InGaZnO<sub>4</sub> quenched into the amorphous state at 3 K ps⁻¹, Ga atom (bonded to 4 O; 3.88 Å from the defect) at interstitial H (charge +1; as a hydroxyl; nearest metals Zn at 2.4 Å, In at 2.6 Å, In at 2.7 Å, Zn at 2.9 Å and Zn at 3.0 Å) by DFT (r2SCAN) (remark: not checked against measurements; a learned potential made the glass; without the cell's charged background, about 0.2 eV higher per unit of positive charge; with the core hole its sign may differ) → initial-state ΔBE(Ga 1s) vs. the Ga mean in the defect-free film 0.04 eV, initial-state contribution to the Ga 1s binding energy shift, referenced to the same atom with no defect present 0.03 eV